First-principles data

H-passivated Si(001)-(2×1), reaction SiHCl(g) + H* → SiH2Cl* (insertion in a surface bond) at a surface Si atom, 2.36 nm² cell / r2SCAN+rVV10 / interatomic distance of the newly created Si-Si bond in the reaction product: 2.34 angstrom / Si-H bond length of the newly formed bond in the product: 1.48 angstrom